Simulation summary

Within HISS, a Si vacancy near the interface of SiO2 on the polar faces of 4H-SiC (model 4) (1.3 Å into the 4H-SiC from interface 2, the C face, (000-1), of 4H-SiC against SiO2, at a site bonded to 4 C) (remark: one site in one model; a metastable level in HSE06; the defect moves or rebonds away from this site; includes a wider rearrangement of the stack; its rebonding leaves an atom further out short of a bond; the same calculation in HSE06 missed its lab check) is found to have a transition level above valence band of 4H-SiC (0/-1) of 2.72 eV.
a near-interface C dangling bond (three C–Si back bonds) in Al2O3/4H-SiC(0001) after F addition (1.0 Å into the 4H-SiC from interface 2, the C face, (000-1), of 4H-SiC against Al2O3) was studied in HISS (remark: one site in one model; a lower structure may be missing; the passivant doesn't stay bonded at the defect; the defect moves or rebonds away from this site; its depth differs with its charge; the same calculation in HSE06 missed its lab check), where its transition level above valence band of 4H-SiC (0/-1) equals 1.10 eV.